When Si-doped wurtzite Al0.75Sc0.25N with Si on 6.25% of cation sites and charge-compensating vacancies on 2.08% of cation sites (stress-free, one quasi-random Al32Sc12Si3N48 cell) is calculated with GGA-PBEsol, the stiffened longitudinal acoustic velocity along c is 8.89 km s⁻¹.
When wurtzite AlN co-doped with Zn (16.7% of cation sites) and Zr (16.7% of cation sites) (stress-free, one quasi-random Al32Zn8Zr8N48 cell) is calculated with DFT-LDA, the stiffened longitudinal acoustic velocity along c is 8.25 km s⁻¹.
We ran r²SCAN+rVV10 on O-substituted wurtzite Al0.83Sc0.17N (anion-site fraction 12.5%) with compensating cation vacancies (cation-site fraction 4.17%) (stress-free, one quasi-random Al38Sc8N42O6 cell) and found that its stiffened longitudinal acoustic velocity along c is 9.48 km s⁻¹.
When B-substituted wurtzite Al0.67Sc0.33N (8.33% cation-site substitution) ((0001) film at -2% biaxial strain, one quasi-random Al28Sc16B4N48 cell) is calculated with GGA-PBEsol (remark: not checked against measurements), the stiffened longitudinal acoustic velocity along c is 8.16 km s⁻¹.